Calculated properties

1. cubic Mg₃BeTe₄ (P-43m): HSE06 calculated energy band gap 3.24 eV
2. wurtz-stannite AgCd₂GaS₄: r2SCANh calculated energy band gap 2.24 eV [experimental value: optical gap 2.15 eV (orthorhombic, 300 K)]
3. monoclinic GeSiS₃ (P2₁/c): HSE06 calculated energy band gap 3.09 eV
4. hexagonal Ti₂Ge (P-62m): HSE06 calculated energy band gap 0.00 eV